First-principles data

| Formula | System | Functional | Effective number of nearest neighbors of P | d_mean(P), bond length [Å] | Effective number of nearest neighbors of O | d_mean(O), bond length [Å] |
|---|---|---|---|---|---|---|
| Sc- and P-codoped o-Hf0.5Zr0.5O2 (Pca2₁), Sc at 6.25% and P at 6.25% of the cation sublattice | cell and ions relaxed to zero stress, single Hf14Zr14Sc2P2O64 SQS cell | r²SCAN+rVV10 | 4.2 | 1.609 | 3.0 | 2.056 |